Calculated properties

crystal, symmetry, case, theory, remark, substitutional energy [eV]
In₄GaAlAs₆, C222, "Pb substituting for In (PbIn) (site 1 of 2), on 1 of 8 sublattice sites", MACE-MPA-0+D3(BJ) (machine-learned potential), -, 1.04
ScRhAu2, I-4m2, "Pd substituting for Au (site 2 of 2), 1 in 16", r2SCAN, -, -0.03
Sn₄AsTe₇, P-3m1, "S substituting for Te (STe) (site 4 of 4), on 1 of 21 sublattice sites", PET-MAD-S 1.6 (machine-learned potential), doubtful: it includes the strain energy of another functional's geometry, 0.26
In₃SbTe₆, P2₁/m, "Sn substituting for Sb (SnSb), on 1 of 4 sublattice sites", rVV10, -, -0.43
Ta₂CrB₂, P4/mbm, "Ti substituting for Cr (TiCr), on 1 of 6 sublattice sites", PBEsol, -, 0.14
CuSnBi, F-43m, "Al substituting for Sn (AlSn), on 1 of 8 sublattice sites", LDA, doubtful: it includes the strain energy of another functional's geometry, -0.07
Hf₄Ti₄C₅, R3m, "Cl substituting for C (ClC) (site 3 of 3), on 1 of 10 sublattice sites", PBEsol, -, 0.09
Pd₂AuSe₃, P-3m1, "Sb substituting for Au (SbAu), on 1 of 6 sublattice sites", r²SCAN+SOC, doubtful: it includes the strain energy of another functional's geometry, -0.87
Sc₂TiZnN, P2/m, "In substituting for Zn (InZn), on 1 of 6 sublattice sites", PBEsol, -, -0.71
Hf₂Si, I4/mcm, "Lu substituting for Hf (LuHf), on 1 of 16 sublattice sites", SG4, -, 0.74
NbNi2Zn3, P4/mmm, "Pt substituting for Ni, 1 in 8", WC, doubtful: it includes the strain energy of another functional's geometry, -0.50
δ-Pd₂Al₃, -, "Ta substituting for Al (TaAl) (6-fold site), on 1 of 27 sublattice sites", HSE06, doubtful: it includes the strain energy of another functional's geometry, 2.65